Relaxed structures from a DFT study of interstitial He at the 90° Shockley partial in Ge (Fd-3m)

They can include metastable forms and reference structures, such as a clean host or a free molecule. Learned potentials proposed many of the starting structures, and made any amorphous part.

The defect in the dipole's cell (Ge576He), relaxed in r2SCAN:
577
Lattice="19.6666 -19.7399 -0.006 21.9507 19.7399 -0.0039 0 0 16.0607" pbc="T T T"
Ge 17.187 -13.557 0.049
Ge 24.106 -13.557 0.039
Ge 19.498 -12.735 0.038
Ge 26.372 -12.688 0.027
Ge 12.457 -10.278 0.036
Ge 19.464 -10.273 -0.007
Ge 14.796 -9.446 -0.001
Ge 27.413 9.46 -0.002
Ge 22.744 10.285 -0.006
Ge 29.751 10.298 0.035
Ge 15.836 12.7 0.032
Ge 22.711 12.747 0.039
Ge 18.103 13.569 0.042
Ge 25.022 13.569 0.049
Ge 21.937 -16.854 0.102
Ge 17.292 -16.018 0.095
Ge 7.798 -6.939 0.058
Ge 10.131 -6.037 0.051
Ge 10.118 -3.515 0.073
Ge 33.169 -3.017 0.109
Ge 5.274 -2.867 0.116
Ge 36.937 2.879 0.109
Ge 9.039 3.03 0.116
Ge 32.101 3.51 0.106
Ge 4.54 3.73 0.101
Ge 32.082 6.057 0.054
Ge 34.412 6.957 0.053
Ge 18.003 16.021 0.1
Ge 24.918 16.03 0.096
Ge 20.272 16.866 0.105
Ge 39.626 -0.412 0.197
Ge 2.584 0.424 0.204
Ge 4.939 -0.407 0.27
Ge 37.271 0.419 0.264
Ge 32.723 -0.638 0.543
Ge 9.485 0.652 0.549
Ge 30.347 -0.662 1.49
Ge 11.86 0.668 1.491
Ge 16.445 -0.413 1.762
Ge 23.396 -0.404 1.823
Ge 18.805 0.415 1.825
Ge 25.756 0.424 1.762
Ge 29.776 -10.224 1.934
Ge 32.088 -7.09 1.929
Ge 25.229 -6.987 1.938
Ge 20.665 -6.161 1.94
Ge 27.53 -6.183 1.914
Ge 20.774 -3.699 1.898
Ge 27.588 -3.744 1.873
Ge 13.729 -3.627 1.898
Ge 29.902 -3.042 1.861
Ge 16.131 -2.862 1.891
Ge 23.107 -2.857 1.886
Ge 19.095 2.867 1.888
Ge 26.066 2.873 1.892
Ge 12.306 3.05 1.863
Ge 28.468 3.636 1.906
Ge 21.427 3.71 1.899
Ge 14.618 3.755 1.875
Ge 14.678 6.195 1.917
Ge 21.54 6.172 1.941
Ge 16.978 6.999 1.94
Ge 10.12 7.102 1.935
Ge 12.433 10.236 1.939
Ge 22.957 -12.73 2.04
Ge 15.973 -10.27 2.011
Ge 22.918 -10.274 1.993
Ge 18.302 -9.452 1.996
Ge 11.288 -9.419 2.044
Ge 25.209 -9.432 1.98
Ge 18.335 -6.987 1.951
Ge 11.303 -6.909 2.046
Ge 34.359 -6.246 2.039
Ge 13.663 -6.112 1.959
Ge 28.545 6.124 1.955
Ge 7.85 6.258 2.046
Ge 30.905 6.925 2.043
Ge 23.87 6.998 1.952
Ge 16.999 9.444 1.983
Ge 30.919 9.435 2.042
Ge 23.906 9.464 1.996
Ge 19.29 10.286 1.995
Ge 26.236 10.282 2.01
Ge 19.252 12.742 2.043
Ge 18.483 -16.847 2.11
Ge 20.773 -16.017 2.101
Ge 13.675 -13.583 2.069
Ge 20.664 -13.56 2.052
Ge 15.999 -12.743 2.052
Ge 6.585 -6.141 2.071
Ge 34.299 -3.814 2.104
Ge 6.505 -3.667 2.11
Ge 36.522 -2.886 2.113
Ge 8.825 -2.766 2.12
Ge 33.399 2.771 2.132
Ge 5.688 2.897 2.119
Ge 35.712 3.682 2.105
Ge 7.909 3.826 2.111
Ge 26.211 12.756 2.051
Ge 21.545 13.572 2.053
Ge 21.437 16.029 2.104
Ge 23.728 16.859 2.112
Ge 1.471 -0.417 2.206
Ge 40.74 0.429 2.197
Ge 36.163 -0.435 2.297
Ge 6.049 0.446 2.301
Ge 8.429 -0.323 2.486
Ge 33.783 0.328 2.483
Ge 12.927 -0.31 3.574
Ge 29.279 0.32 3.571
Ge 26.879 -0.415 3.743
Ge 15.325 0.426 3.745
Ge 19.925 -0.418 3.838
Ge 22.277 0.429 3.838
Ge 28.629 -9.443 3.944
Ge 28.631 -7.025 3.926
Ge 30.947 -6.325 3.926
Ge 24.116 -6.145 3.94
Ge 30.951 -3.924 3.893
Ge 17.281 -3.697 3.904
Ge 24.219 -3.686 3.897
Ge 19.641 -2.872 3.901
Ge 26.538 -2.861 3.872
Ge 12.558 -2.76 3.897
Ge 29.649 2.77 3.898
Ge 15.667 2.872 3.875
Ge 22.56 2.883 3.902
Ge 17.985 3.698 3.899
Ge 24.919 3.709 3.906
Ge 11.256 3.933 3.895
Ge 18.09 6.157 3.943
Ge 11.261 6.335 3.931
Ge 13.576 7.036 3.929
Ge 13.579 9.454 3.949
Ge 26.372 -12.688 4.043
Ge 19.465 -10.273 4.008
Ge 26.34 -10.254 3.992
Ge 14.795 -9.447 4.014
Ge 21.775 -9.445 3.995
Ge 14.825 -6.962 3.971
Ge 21.806 -6.984 3.953
Ge 17.179 -6.163 3.954
Ge 25.028 6.175 3.953
Ge 20.4 6.996 3.954
Ge 27.383 6.973 3.968
Ge 20.433 9.457 3.997
Ge 27.413 9.458 4.013
Ge 15.869 10.266 3.995
Ge 22.744 10.285 4.009
Ge 29.752 10.294 4.048
Ge 15.837 12.699 4.047
Ge 21.939 -16.854 4.116
Ge 17.295 -16.018 4.11
Ge 17.189 -13.557 4.065
Ge 24.106 -13.557 4.054
Ge 19.5 -12.734 4.053
Ge 12.456 -10.28 4.05
Ge 7.798 -6.942 4.072
Ge 10.13 -6.038 4.066
Ge 10.118 -3.516 4.088
Ge 33.169 -3.02 4.125
Ge 5.274 -2.866 4.132
Ge 36.941 2.879 4.126
Ge 9.038 3.03 4.131
Ge 32.09 3.528 4.084
Ge 4.541 3.73 4.116
Ge 32.078 6.052 4.061
Ge 34.41 6.955 4.066
Ge 22.71 12.747 4.055
Ge 18.103 13.569 4.058
Ge 25.022 13.569 4.064
Ge 18.003 16.021 4.115
Ge 24.918 16.03 4.111
Ge 20.272 16.866 4.12
Ge 39.627 -0.413 4.212
Ge 2.584 0.425 4.219
Ge 4.939 -0.407 4.285
Ge 37.273 0.418 4.28
Ge 32.723 -0.643 4.561
Ge 9.485 0.652 4.564
Ge 30.346 -0.658 5.503
Ge 11.861 0.668 5.506
Ge 16.445 -0.413 5.777
Ge 23.399 -0.404 5.838
Ge 18.805 0.415 5.84
Ge 25.76 0.425 5.775
Ge 29.776 -10.224 5.949
Ge 32.088 -7.091 5.945
Ge 27.53 -6.183 5.929
Ge 20.775 -3.699 5.913
Ge 27.588 -3.744 5.888
Ge 13.729 -3.627 5.913
Ge 29.901 -3.039 5.874
Ge 16.131 -2.862 5.906
Ge 23.108 -2.856 5.901
Ge 19.096 2.867 5.902
Ge 26.074 2.874 5.904
Ge 12.305 3.05 5.878
Ge 28.478 3.639 5.913
Ge 21.428 3.71 5.914
Ge 14.618 3.755 5.891
Ge 14.677 6.195 5.933
Ge 15.973 -10.27 6.026
Ge 22.919 -10.274 6.008
Ge 18.302 -9.452 6.011
Ge 25.209 -9.432 5.995
Ge 18.335 -6.987 5.967
Ge 25.229 -6.987 5.953
Ge 20.665 -6.161 5.955
Ge 13.662 -6.113 5.974
Ge 28.544 6.125 5.972
Ge 21.541 6.172 5.956
Ge 16.977 6.999 5.956
Ge 23.872 6.999 5.966
Ge 10.12 7.102 5.95
Ge 16.999 9.444 5.998
Ge 23.906 9.464 6.011
Ge 12.433 10.235 5.955
Ge 19.29 10.286 6.01
Ge 26.236 10.282 6.025
Ge 18.487 -16.847 6.125
Ge 20.776 -16.016 6.116
Ge 13.673 -13.584 6.082
Ge 20.666 -13.56 6.067
Ge 15.999 -12.743 6.066
Ge 22.958 -12.729 6.056
Ge 11.289 -9.42 6.059
Ge 11.303 -6.91 6.061
Ge 34.359 -6.247 6.055
Ge 6.585 -6.142 6.084
Ge 34.3 -3.816 6.119
Ge 6.505 -3.667 6.125
Ge 36.521 -2.885 6.128
Ge 8.824 -2.766 6.135
Ge 33.385 2.777 6.125
Ge 5.688 2.897 6.135
Ge 35.705 3.68 6.116
Ge 7.909 3.826 6.127
Ge 7.85 6.258 6.062
Ge 30.904 6.922 6.055
Ge 30.919 9.433 6.056
Ge 19.252 12.741 6.059
Ge 26.211 12.755 6.066
Ge 21.545 13.572 6.069
Ge 21.437 16.029 6.119
Ge 23.728 16.859 6.127
Ge 1.472 -0.417 6.221
Ge 40.742 0.429 6.212
Ge 36.162 -0.433 6.311
Ge 6.049 0.446 6.316
Ge 8.429 -0.323 6.501
Ge 33.781 0.334 6.495
Ge 12.927 -0.31 7.589
Ge 29.28 0.32 7.586
Ge 26.88 -0.414 7.758
Ge 15.325 0.426 7.76
Ge 28.631 -7.025 7.941
Ge 30.946 -6.324 7.94
Ge 30.95 -3.923 7.906
Ge 17.282 -3.697 7.919
Ge 24.22 -3.686 7.912
Ge 19.642 -2.872 7.916
Ge 26.538 -2.86 7.887
Ge 12.558 -2.759 7.912
Ge 19.925 -0.418 7.853
Ge 22.278 0.429 7.852
Ge 29.649 2.771 7.911
Ge 15.667 2.872 7.889
Ge 22.563 2.884 7.916
Ge 17.984 3.698 7.913
Ge 24.923 3.709 7.918
Ge 11.257 3.933 7.911
Ge 11.261 6.335 7.946
Ge 13.576 7.036 7.945
Ge 19.465 -10.273 8.023
Ge 26.339 -10.254 8.007
Ge 14.796 -9.447 8.029
Ge 21.776 -9.444 8.01
Ge 28.629 -9.443 7.959
Ge 14.825 -6.962 7.986
Ge 21.806 -6.984 7.968
Ge 17.179 -6.163 7.969
Ge 24.116 -6.145 7.955
Ge 18.09 6.157 7.957
Ge 25.028 6.175 7.968
Ge 20.4 6.996 7.968
Ge 27.383 6.974 7.985
Ge 13.579 9.455 7.965
Ge 20.433 9.457 8.013
Ge 27.413 9.459 8.028
Ge 15.869 10.266 8.011
Ge 22.744 10.285 8.024
Ge 21.938 -16.854 8.133
Ge 17.297 -16.017 8.122
Ge 17.19 -13.556 8.079
Ge 24.106 -13.557 8.07
Ge 19.501 -12.734 8.068
Ge 26.372 -12.688 8.058
Ge 12.456 -10.279 8.065
Ge 7.798 -6.941 8.086
Ge 10.13 -6.038 8.08
Ge 10.118 -3.515 8.102
Ge 33.169 -3.021 8.138
Ge 5.274 -2.866 8.146
Ge 36.943 2.879 8.135
Ge 9.038 3.03 8.146
Ge 32.09 3.529 8.088
Ge 4.54 3.73 8.132
Ge 32.079 6.052 8.074
Ge 34.412 6.956 8.079
Ge 29.752 10.295 8.061
Ge 15.837 12.699 8.063
Ge 22.71 12.747 8.07
Ge 18.104 13.569 8.073
Ge 25.022 13.569 8.079
Ge 18.003 16.021 8.13
Ge 24.918 16.03 8.126
Ge 20.272 16.866 8.135
Ge 39.628 -0.412 8.226
Ge 2.584 0.425 8.235
Ge 4.939 -0.406 8.3
Ge 37.274 0.419 8.293
Ge 32.723 -0.644 8.572
Ge 9.485 0.652 8.58
Ge 30.346 -0.658 9.518
Ge 11.861 0.668 9.521
Ge 16.445 -0.413 9.792
Ge 25.759 0.425 9.79
Ge 27.53 -6.183 9.944
Ge 20.775 -3.698 9.928
Ge 27.588 -3.744 9.903
Ge 13.729 -3.627 9.928
Ge 29.901 -3.039 9.889
Ge 16.132 -2.862 9.921
Ge 23.108 -2.856 9.916
Ge 23.398 -0.404 9.852
Ge 18.805 0.415 9.854
Ge 19.095 2.867 9.916
Ge 26.073 2.874 9.918
Ge 12.306 3.049 9.893
Ge 28.477 3.638 9.927
Ge 21.427 3.71 9.926
Ge 14.618 3.755 9.906
Ge 14.678 6.195 9.948
Ge 15.973 -10.269 10.041
Ge 22.918 -10.274 10.023
Ge 29.776 -10.224 9.964
Ge 18.303 -9.452 10.026
Ge 25.209 -9.432 10.01
Ge 32.088 -7.089 9.96
Ge 18.335 -6.986 9.982
Ge 25.229 -6.987 9.968
Ge 20.665 -6.16 9.97
Ge 13.663 -6.112 9.989
Ge 28.547 6.125 9.988
Ge 21.54 6.172 9.97
Ge 16.978 6.999 9.971
Ge 23.871 6.999 9.981
Ge 10.12 7.102 9.966
Ge 16.999 9.444 10.014
Ge 23.906 9.464 10.026
Ge 12.433 10.236 9.97
Ge 19.29 10.286 10.026
Ge 26.236 10.282 10.04
Ge 18.483 -16.847 10.141
Ge 20.773 -16.016 10.131
Ge 13.676 -13.583 10.095
Ge 20.665 -13.56 10.082
Ge 16.001 -12.743 10.08
Ge 22.957 -12.73 10.071
Ge 11.29 -9.418 10.073
Ge 11.304 -6.908 10.075
Ge 34.359 -6.245 10.07
Ge 6.585 -6.141 10.098
Ge 34.299 -3.814 10.135
Ge 6.505 -3.666 10.139
Ge 36.522 -2.887 10.142
Ge 33.408 2.765 10.11
Ge 35.716 3.682 10.127
Ge 7.909 3.826 10.142
Ge 7.85 6.258 10.077
Ge 30.907 6.929 10.066
Ge 30.919 9.437 10.068
Ge 19.252 12.742 10.074
Ge 26.211 12.756 10.081
Ge 21.545 13.572 10.084
Ge 21.437 16.029 10.134
Ge 23.728 16.859 10.142
Ge 8.825 -2.766 10.15
Ge 1.471 -0.417 10.236
Ge 40.74 0.429 10.228
Ge 5.688 2.897 10.151
Ge 36.166 -0.435 10.325
Ge 6.049 0.446 10.332
Ge 8.429 -0.323 10.517
Ge 33.786 0.327 10.505
Ge 12.927 -0.31 11.604
Ge 29.278 0.322 11.599
Ge 26.879 -0.416 11.772
Ge 15.325 0.426 11.775
Ge 30.951 -3.92 11.922
Ge 17.282 -3.696 11.934
Ge 24.219 -3.687 11.927
Ge 19.642 -2.872 11.931
Ge 26.537 -2.861 11.902
Ge 12.558 -2.759 11.927
Ge 19.925 -0.417 11.867
Ge 22.277 0.428 11.866
Ge 29.649 2.77 11.923
Ge 15.668 2.872 11.905
Ge 22.558 2.883 11.929
Ge 17.986 3.698 11.928
Ge 24.915 3.709 11.927
Ge 11.257 3.933 11.926
Ge 19.464 -10.273 12.039
Ge 26.34 -10.254 12.022
Ge 14.798 -9.443 12.044
Ge 21.775 -9.445 12.026
Ge 28.629 -9.442 11.974
Ge 14.827 -6.96 12.001
Ge 21.806 -6.985 11.983
Ge 28.631 -7.024 11.956
Ge 30.947 -6.322 11.956
Ge 17.18 -6.162 11.984
Ge 24.116 -6.146 11.97
Ge 18.091 6.157 11.973
Ge 25.027 6.175 11.982
Ge 11.262 6.335 11.961
Ge 13.577 7.036 11.96
Ge 20.401 6.996 11.984
Ge 27.382 6.974 12
Ge 13.579 9.455 11.98
Ge 20.433 9.456 12.028
Ge 27.413 9.459 12.043
Ge 15.869 10.266 12.026
Ge 22.744 10.285 12.04
Ge 21.937 -16.854 12.147
Ge 17.291 -16.018 12.14
Ge 17.187 -13.557 12.095
Ge 24.106 -13.557 12.085
Ge 19.498 -12.735 12.083
Ge 26.372 -12.688 12.073
Ge 12.46 -10.275 12.079
Ge 7.798 -6.938 12.1
Ge 10.131 -6.037 12.095
Ge 10.119 -3.515 12.118
Ge 32.124 3.519 12.06
Ge 4.54 3.73 12.147
Ge 32.088 6.062 12.077
Ge 34.415 6.962 12.091
Ge 29.751 10.3 12.073
Ge 15.836 12.7 12.078
Ge 22.711 12.747 12.085
Ge 18.103 13.569 12.088
Ge 25.022 13.569 12.095
Ge 18.003 16.022 12.146
Ge 24.918 16.03 12.141
Ge 33.169 -3.015 12.154
Ge 5.274 -2.867 12.162
Ge 39.627 -0.412 12.242
Ge 2.584 0.425 12.25
Ge 36.936 2.879 12.156
Ge 9.038 3.03 12.161
Ge 20.272 16.866 12.151
Ge 4.939 -0.407 12.316
Ge 37.272 0.419 12.31
Ge 32.723 -0.636 12.59
Ge 9.485 0.652 12.595
Ge 30.343 -0.655 13.533
Ge 11.861 0.669 13.537
Ge 16.445 -0.412 13.807
Ge 25.752 0.416 13.805
Ge 20.773 -3.7 13.943
Ge 27.588 -3.743 13.919
Ge 13.73 -3.625 13.943
Ge 29.901 -3.037 13.904
Ge 16.133 -2.861 13.936
Ge 23.106 -2.859 13.931
Ge 23.393 -0.408 13.868
Ge 18.805 0.415 13.87
Ge 19.097 2.867 13.932
Ge 26.045 2.865 13.932
Ge 12.306 3.05 13.908
Ge 28.434 3.618 13.948
Ge 21.429 3.71 13.943
Ge 14.619 3.755 13.921
Ge 22.918 -10.274 14.039
Ge 29.776 -10.224 13.979
Ge 18.301 -9.453 14.041
Ge 25.209 -9.432 14.025
Ge 32.088 -7.089 13.975
Ge 18.335 -6.987 13.997
Ge 25.229 -6.987 13.983
Ge 20.664 -6.162 13.986
Ge 27.53 -6.183 13.959
Ge 13.665 -6.11 14.004
Ge 28.541 6.125 14.003
Ge 14.678 6.195 13.963
Ge 21.541 6.172 13.986
Ge 16.978 6.999 13.986
Ge 23.872 6.998 13.996
Ge 10.12 7.102 13.981
Ge 16.999 9.444 14.029
Ge 23.907 9.464 14.041
Ge 12.433 10.237 13.985
Ge 19.29 10.286 14.041
Ge 20.772 -16.017 14.146
Ge 13.67 -13.585 14.112
Ge 20.664 -13.56 14.097
Ge 15.995 -12.743 14.096
Ge 22.957 -12.73 14.086
Ge 15.972 -10.27 14.056
Ge 11.295 -9.412 14.089
Ge 11.306 -6.904 14.091
Ge 34.358 -6.244 14.085
Ge 6.586 -6.142 14.115
Ge 34.298 -3.812 14.149
Ge 35.701 3.679 14.149
He 30.88 4.391 14.076
Ge 7.85 6.258 14.092
Ge 30.91 6.963 14.083
Ge 30.921 9.459 14.085
Ge 26.236 10.282 14.055
Ge 19.252 12.741 14.089
Ge 26.212 12.756 14.096
Ge 21.545 13.572 14.099
Ge 21.437 16.029 14.149
Ge 18.482 -16.847 14.156
Ge 6.505 -3.667 14.155
Ge 36.521 -2.885 14.158
Ge 8.825 -2.766 14.165
Ge 40.74 0.429 14.243
Ge 33.383 2.779 14.159
Ge 5.688 2.897 14.165
Ge 7.909 3.826 14.157
Ge 23.728 16.859 14.157
Ge 1.47 -0.417 14.251
Ge 36.161 -0.434 14.342
Ge 6.048 0.446 14.347
Ge 8.429 -0.323 14.532
Ge 33.783 0.338 14.525
Ge 12.927 -0.309 15.619
Ge 29.27 0.309 15.622
Ge 26.872 -0.419 15.789
Ge 15.325 0.426 15.79
Ge 30.951 -3.921 15.936
Ge 24.217 -3.688 15.942
Ge 19.641 -2.872 15.947
Ge 26.535 -2.864 15.918
Ge 12.558 -2.759 15.943
Ge 19.924 -0.418 15.883
Ge 22.277 0.428 15.883
Ge 15.668 2.872 15.92
Ge 22.558 2.883 15.948
Ge 17.986 3.698 15.944
Ge 11.257 3.933 15.941
Ge 26.339 -10.254 16.037
Ge 21.775 -9.445 16.041
Ge 28.629 -9.443 15.989
Ge 14.826 -6.961 16.017
Ge 21.805 -6.985 15.998
Ge 28.631 -7.024 15.971
Ge 30.946 -6.323 15.97
Ge 17.179 -6.163 15.999
Ge 24.115 -6.147 15.986
Ge 17.281 -3.697 15.95
Ge 29.627 2.752 15.961
Ge 24.916 3.709 15.953
Ge 18.09 6.157 15.988
Ge 25.026 6.175 16
Ge 11.261 6.335 15.976
Ge 13.577 7.036 15.975
Ge 20.401 6.996 15.999
Ge 27.38 6.975 16.014
Ge 13.579 9.455 15.994
Ge 20.433 9.456 16.043
Ge 15.869 10.266 16.041
